ωB97M-V//r²SCAN+rVV10 predicts that gaseous InF(C2H5)2 (remark: only r2SCAN+rVV10 has a lab check's verdict) has an E(dimer) − 2E(monomer), per dimer of -2.07 eV.